Computed values

Compound, Space group, System, Method, Formation enthalpy [eV]
ZrIr2Pd, P4/mmm, "neutral Pd-on-Zr antisite (Pd_Zr), 32-atom cell, from the pure elements", DFT (r2SCAN), 4.4